Calculated properties

Q: What does r2SCAN+rVV10 give for trichloro(cyclopentadienyl)hafnium adsorbed on a full inhibitor layer of (dimethylamino)trimethylsilane (bound by SiMe3(NMe2) + H* → SiC3H9* + C2H7N; 2.8 per nm²) on amorphous SiO₂ with 4.1×10¹⁴ OH/cm² (1.45 nm² surface unit cell) (remark: one patch of a glass that a learned potential made; the slab has a lower form)?
A: The d_min(Cl_molecule–H_inhibitor) is 2.91 Å, the Hf height of the precursor above the pristine layer's top heavy atom is 1.9 Å and the net Bader charge on the adsorbed molecule is 0.00 e.

Task: estimate the r2SCAN+rVV10 result for TiCl4 adsorbed on a full inhibitor layer of butanethiol (bound by BuSH → C4H9S* + ½ H2; 5.6 per nm²), less one molecule per cell, on pristine TiN(100) (1.78 nm² surface unit cell) (remark: its electronic state is in doubt; the reference layer relaxed to a lower form).
Answer: d_min(Cl_molecule–H_inhibitor) 2.87 Å, Ti height of the precursor above the pristine layer's top heavy atom 2.4 Å and net Bader charge on the adsorbed molecule -0.21 e